DFT results

DD-RSH-CAM gives the point defect Zn_Al in cubic InAl3As4 (P-43m, No. 215) (chemically ordered alloy) a nearest-neighbour Zn–As distance, charge state 0 of 2.48 Å, an off-center displacement of Zn (charge state 0) of 0.08 Å, a nearest-neighbour Zn–As distance, charge state -1 of 2.49 Å and an off-center displacement of Zn (charge state -1) of 0.00 Å.